First-principles data

[r2SCAN+rVV10 with HSE06 band edges] Fm-3m RbBr(110) on P63mc CdSe(11-20): valence band offset (RbBr relative to CdSe) = -1.62 eV, conduction band offset (RbBr relative to CdSe) = 2.28 eV
[r2SCAN+rVV10] AgIn₅Se₈ (001) (P-42m)/AlAs (110) (F-43m) interface: work per unit area to separate the interface into two free surfaces = 0.279 J/m2, shortest distance across the interface = 2.62 Å, interface dipole Δ = 0.555 eV
[r2SCAN+rVV10 with HSE06 band edges] ScS (100) (Fm-3m) contact on BeO (10-10) (P6₃mc) (remark: this method failed a lab check: a barrier's change between two metals on one substrate): n-type Schottky barrier height = 3.89 eV, p-type Schottky barrier height = 5.71 eV
[r2SCAN+rVV10 with HSE06 band edges] Fm-3m Ag(100) on Fm-3m Cs2ZrCl6(100), fit 4 (remark: this method failed a lab check: a barrier's change between two metals on one substrate): n-type Schottky barrier height = 1.35 eV, p-type Schottky barrier height = 3.58 eV
[r2SCAN+rVV10] PbF₂ (111) (Fm-3m)/GaAs (111)A (F-43m) interface, lattice match 3: work per unit area to separate the interface into two free surfaces = 0.658 J/m2, shortest distance across the interface = 2.12 Å, interface dipole Δ = -0.568 eV
[HSE06 with spin–orbit coupling] Al0.625In0.375P/Al0.4375In0.5625P heterojunction, coherently strained to (001)-oriented Al0.4375In0.5625P: conduction band offset (Al0.4375In0.5625P relative to Al0.625In0.375P) = 0.162 eV, valence band offset (Al0.625In0.375P relative to Al0.4375In0.5625P) = -0.0238 eV, calculated energy gap of Al0.625In0.375P = 2.05 eV, calculated energy gap of Al0.4375In0.5625P = 2.19 eV
[r2SCAN+rVV10 with HSE06 band edges] KHoS₂ (0001) (R-3m) on top of InSe (0001) (R3m) (remark: 4f levels left out): valence band offset (KHoS₂ relative to InSe) = 1.30 eV, conduction band offset (KHoS₂ relative to InSe) = 3.36 eV
[r2SCAN+rVV10] Im-3m Ta(110) on C2/c SrGeO3(100), fit 3: shortest distance across the interface = 2.10 Å, interface dipole Δ = 2.44 eV